| Compound | Space group | Theory | Formation enthalpy [eV per atom] |
|---|---|---|---|
| Sn2O | C222 | r2SCAN+rVV10 | -0.79 |
| Ru3O4 | P21/c | r²SCAN | -0.93 |